[SevenNet-0 (machine-learned potential)] Ga2AlAs3 (space group Cm, #8), Cm order with 50% unlike pairs: cell volume per atom = 23.7 Å³ per atom